Q: What does r2SCAN meta-GGA give for the aluminum–copper complex (Al$_\text{Si}$–Cu$_\text{i}$) in low quartz (silicon dioxide) (charge +1, C1 symmetry, atom: the defect's Al, with 4 O as neighbours)?
A: The highest single-atom vibrational wavenumber with all other atoms frozen is 675 1/cm, the middle principal Einstein frequency of the atom with the rest of the lattice held fixed is 552 1/cm and the single-atom vibrational frequency in the softest direction with all other atoms frozen is 390 1/cm.

Task: estimate the r²SCAN on r²SCAN+rVV10 geometries result for an F atom (in F5W; bonded to W, and to Hf of the surface; F-W 1.98 Å, F-surface Hf 2.17 Å) of the adsorbed product of the step WF6 → WF5* + F* on bare m-HfO$_{2}$($\bar{1}$11) surface (adsorbate coverage of 0.76 per nm²) (remark: the product may have lower forms).
Answer: Bader charge on F in the ground state -0.68 e, final-state Bader charge of F, including the core-hole charge 0.00 e and number of electrons gained by the adsorbate on core-hole formation from Bader analysis, which overestimates the charge transfer 0.28

Task: estimate the PBEsol ΔSCF on r²SCAN+rVV10 geometries result for a C atom (bonded to 3 H and C) of intact adsorbed acetic acid on clean Pt(111) (adsorbate coverage of 0.94 per nm²) (remark: the hole is probably overscreened in this small cell; a charge-transfer final state, so the main line may lie higher).
Answer: E$_{B}$(C 1s) (E$_{F}$ = 0, calibrated to one experimental line) 285.41 eV

Task: estimate the optB86b-vdW result for a bilayer of HfSSe (S-Hf-Se from the bottom) on HfS2 sliding from AbC AcB to AbC BaC stacking (sites lettered from the bottom, anions in capitals, strained to a common lattice) (remark: not checked against measurements; sensitive to the choice of valence shells).
Answer: interlayer binding energy per area in AbC BaC stacking 20.67 meV Å⁻², sliding barrier out of AbC BaC stacking 12.43 meV per unit cell, sliding barrier per unit area out of AbC BaC stacking 1.083 meV Å⁻², sliding barrier out of AbC AcB stacking 11.16 meV per unit cell and peak interlayer shear stress (AbC BaC start) 254 MPa

Task: estimate the r2SCAN meta-GGA result for a Ga atom (bonded to 5 O; to 6 O without the defect; 3.85 Å from the defect) at interstitial H (charge -1; as a hydroxyl; nearest metals Zn at 2.2 Å, Ga at 2.6 Å, Ga at 2.7 Å, Ga at 2.8 Å and Ga at 2.9 Å) in amorphous Ga-Zn-O with Ga:Zn = 5:1 (remark: not checked against measurements; a learned potential made the glass; metals trap two of the electrons; includes a lasting rearrangement of the glass; without the cell's charged background, about 0.2 eV higher per unit of positive charge; with the core hole its sign may differ).
Answer: initial-state Ga 1s binding energy relative to the average for gallium in the defect-free film -0.02 eV and ΔE$_{B}$(Ga 1s, initial state) with respect to the same site in the defect-free cell 0.32 eV

Q: What does harmonic transition-state theory on r²SCAN+rVV10//rev-vdW-DF2 give for the reaction Mo(CH2CHCH2)4* → Mo(CH2CHCH2)3* + CH2CHCH2* on Mo(110) precovered with 11.4 H per nm² (1.75 nm² cell) (remark: the same calculation in rev-vdW-DF2 missed its lab check on clean surfaces' barriers; may be too fast, as any rise to the separated fragments isn't counted)?
A: The log10 k$_{f}$(200 °C) in s⁻¹ is 1.6, the log10 k$_{f}$(300 °C) in s⁻¹ is 3.6 and the log10 k$_{f}$(400 °C) in s⁻¹ is 5.1.

Q: What does HSE06 hybrid DFT give for the scandium–vacancy complex (Sc$_\text{Si}$–V$_\text{C}$) in 4H-carborundum (4H polytype, charge 0, spin 1/2, on the hexagonal site of C and the quasi-cubic site of Si, about Cs symmetry, nucleus: Si with 3 C at 1.85 to 1.90 Å, 3.23 Å from the atom with the most spin, mean of 2 alike) (remark: the isotropic part lacks core polarization)?
A: The ²⁹Si HFC A$_{xx}$ (principal value of smallest magnitude) is -29.9 MHz, the ²⁹Si hyperfine parameter A$_{2}$ (principal values ordered by magnitude) is -32.1 MHz and the silicon-29 hyperfine interaction along the principal axis of strongest coupling is -54.1 MHz.

Q: What does HSE06 hybrid DFT give for platinum at an interstitial site in ordered GeSe$_{0.75}$S$_{0.25}$ in P$\bar{1}$, triclinic (alloy with an ordered atomic arrangement)?
A: The shortest Pt–S bond length, q = +2 is 2.37 angstrom and the shortest Pt–S bond length, q = 0 is 2.28 angstrom.